{"compound": "Al2ZnZr", "space_group": "P4/mmm, No. 123", "method": "r²SCAN", "density [g/cm³]": 5.23, "energy above competing phases [meV/atom]": -15, "cohesive energy [eV/atom]": 4.10, "states at Fermi level [per eV per atom]": 0.23}
{"compound": "NiMn3Zr2(10-17) surface", "space_group": "R-3m, No. 166", "method": "r²SCAN", "work function [eV]": 3.6}
{"compound": "Au4Cu3Pd(1 1 0) surface", "space_group": "P4/mmm, No. 123", "method": "r²SCAN", "surface energy [J/m²]": 1.3}
{"compound": "Ba3Ta2O8", "space_group": "R-3m", "method": "HSE", "theoretical least direct gap [eV]": 6.10, "theoretical band gap with spin-orbit coupling [eV]": 6.04, "density [g/cm³]": 6.54, "energy above competing phases [meV/atom]": 42}
{"compound": "Al2CoY", "space_group": "Cmcm, No. 63", "method": "r²SCAN", "mean energy of a set of vacancies [eV]": 2.03}
{"compound": "ErAsTe", "space_group": "Pnma, No. 62", "method": "r²SCAN+rVV10", "density [g/cm³]": 8.41, "energy above competing phases [meV/atom]": -42}
{"compound": "rhombohedral Al4C3", "space_group": "R-3m", "system": "(11-20) surface", "method": "band alignment in G0W0 (on r²SCAN's bands)", "ionisation energy by G0W0 [eV]": 5.61, "electron affinity by G0W0 [eV]": 3.19}
{"compound": "MgHgSeS", "space_group": "R3m", "system": "Cu on Mg's site", "method": "r²SCAN+rVV10, against HSE06's band edges", "defect's acceptor level, above the valence-band top [eV]": 0.57, "defect's deepest level, from the nearer band edge [eV]": 0.57}
{"compound": "ordered TbGe0.25Si0.75", "space_group": "Pmm2, No. 25", "method": "r²SCAN", "energy of formation [eV per atom]": -0.9}
{"compound": "Ta3AgO8", "space_group": "Ibam, No. 72", "method": "r²SCAN", "shear modulus [GPa]": 88, "Young's modulus [GPa]": 233}
{"compound": "Sr3Sn5", "space_group": "Cmcm", "method": "BEEF-vdW", "density [g/cm³]": 5.41, "energy above competing phases [meV/atom]": -8, "states at Fermi level [per eV per atom]": 0.45}
{"compound": "V3Ti2Li4O10", "space_group": "P-1, No. 2", "method": "r²SCAN+U", "shear modulus [GPa]": 83, "Young's modulus [GPa]": 205}